Calculated properties

Task: estimate the r2SCAN+rVV10 result for the band of the Si-O stretch of O bonded to Hf and Si (mixed with the antisymmetric Hf-O stretch of O bonded to Hf and Si; the lower in wavenumber of 2 such; one mode per cell) at the reacting site before the step (O)2HfCl2* + H2O → (O)2HfCl(OH)* + HCl (earlier: HfCl4 binds at O-H and loses Cl as HCl, then the grafted group loses Cl as HCl to another O-H) on amorphous SiO₂ with 4.1 OH/nm² (cell area 1.5 nm²) (remark: not checked against measurements; one small patch, and a learned potential made the glass).
Answer: integrated IR absorption intensity per cell, polarised along the surface normal 17 km/mol

Task: estimate the LC-ωPBE-D3(BJ)/SMD//B3LYP-D4 result for F⁻-induced Ti–O bond scission in the TiO₂ model cluster Ti(OH)₃-OTi(OH)₃ in water (no additional explicit H2O molecules, 1 mol/L etchant, path in which the incoming group first binds to the metal) (remark: this method missed its lab check; the metal has fewer neighbors than in many solids, so may react far more easily than its film; the metal may hold too few waters; with so few waters the barrier may be far off; ωB97M-V's barriers on metals are below measured ones; forms with a further bridge, which can be much lower, were left out).
Answer: ΔG‡ at 25 °C (maximum rise in G from the reactants or any prior minimum) 47.2 kJ/mol and log10(k_Eyring/s⁻¹) per bond at 25 °C with 1 mol/L etchant 4.5